Calculated properties

| Compound | Symmetry | Case | Method | Remark | Result | measured |
|---|---|---|---|---|---|---|
| BaCu$_3$O$_4$ | Cmmm, No. 65 | +2.25% uniaxial deformation along [001] | r2SCAN-L | doubtful | largest local magnetic moment (spin contribution) 0.475 Bohr magnetons | - |
| VMo$_2$TaSe$_8$ | P3m1, No. 156 | +1.5% strain along [11-20], no Poisson relaxation | HSE06 hybrid DFT | - | largest local magnetic moment (spin contribution) 1.325 Bohr magnetons | - |
| SnB$_2$VO$_6$ | R-3, No. 148 | -2.4% uniaxial deformation along [0001] | PBEsol+U | - | largest local magnetic moment (spin contribution) 1.034 Bohr magnetons | - |
| MnBiO$_4$ | I4$_1$/amd, No. 141 | FM configuration | PBEsol+SOC | - | largest local magnetic moment (spin contribution) 1.665 Bohr magnetons; maximum absolute m$_{orb}$ over all atomic sites 0.048 Bohr magnetons | - |
| SrCoPdO$_6$ | P-31m, No. 162 | -2% uniaxial deformation along [0001] | optPBE-vdW | - | largest local magnetic moment (spin contribution) 1.109 Bohr magnetons | - |
| BiMnO3 | C2/c | spins alternating (100) planes | TASK | - | largest local magnetic moment (spin contribution) 4.557 Bohr magnetons | BiMnO3 (monoclinic perovskite, C2): ordered moment 3.2 μB (for Mn, 20 K, neutron powder diffraction) |
| Sr2CoB2O6 | C2/m | - | OFR2 | - | largest local magnetic moment (spin contribution) 2.643 Bohr magnetons | - |
| CsYMnCl$_6$ | P312, No. 149 | - | HSE06 hybrid DFT | - | largest local magnetic moment (spin contribution) 4.585 Bohr magnetons | - |
| KNiGaF$_6$ | P312, No. 149 | FM configuration | HSEsol | - | largest local magnetic moment (spin contribution) 1.780 Bohr magnetons | - |
| CsKUBr$_6$ | F-43m, No. 216 | - | r2SCAN meta-GGA | - | largest local magnetic moment (spin contribution) 2.135 Bohr magnetons | - |
| NiAg$_2$CuO$_4$ | P2/m, No. 10 | under biaxial strain of +1% in the (001) plane | r2SCAN meta-GGA | - | largest local magnetic moment (spin contribution) 0.858 Bohr magnetons; mean biaxial stress (tension positive) 2.644 GPa | - |
| V$_4$Cd$_5$O$_{12}$ | C2/c, No. 15 | using the V$_4$Mn$_5$O$_{12}$ cell parameters | r2SCAN meta-GGA | - | largest local magnetic moment (spin contribution) 1.542 Bohr magnetons | - |